First-principles data

| formula | symmetry | method | result | observed |
|---|---|---|---|---|
| HfTaCu | P4/nmm, No. 129 | PET-MAD-S 1.6 (machine-learned potential) | C44 64.30 GPa; Poisson's ratio (Hill) 0.340; v_L (polycrystal) 3.744 km s⁻¹; polycrystalline transverse sound velocity 1.842 km s⁻¹; Debye temperature derived from elastic moduli 239.0 K | - |
| LiCu₂N₂ | I4/mmm, No. 139 | PET-OMat-S (machine-learned potential) | cell volume per atom 10 Å^3/atom | - |
| CaTiPt₂Ge | I4̄m2, No. 119 | GGA-PBEsol | bulk resistivity × MFP, basal plane 14.60 10⁻¹⁶ Ω m²; c-axis resistivity–mean free path product 17.03 10⁻¹⁶ Ω m²; Poisson's ratio (Hill) 0.379; v_L (polycrystal) 4.179 km s⁻¹; polycrystalline transverse sound velocity 1.843 km s⁻¹; Debye temperature derived from elastic moduli 233.6 K | - |
| hexagonal La2O3 | P-3m1 | r²SCAN | a-axis lattice constant 3.935 Å; c 6.126 Å; density 6.584 g/cm3; average nearest-neighbour interatomic distance 2.438 Å; average bond length from La to its 7 closest atoms 2.533 Å | a = 3.938, c = 6.128 Å (hexagonal A-type), density = 6.51 g/cm³ (theoretical full density) |